B11 ZrAg (P4/nmm)
functional: r2SCAN + Boltzmann transport with electron-phonon scattering
remark: this method missed its lab check
ρph along the a axis at 295 K: 15.1 μΩ·cm
electron-phonon resistivity at 295 K along [001]: 17.7 μΩ·cm
295 K lattice-scattering resistivity ρph (harmonic mean over the three principal axes): 15.9 μΩ·cm
electron mean free path at 295 K, ρλ/ρph: 8.47 nm

gas-phase dissociative electron attachment e⁻ + AsH(OMe) → As(OMe)⁻ + H
functional: r2SCAN-D4//ωB97X-D3(BJ)
remark: not checked against measurements
thermodynamic threshold energy at 0 K: 1.98 eV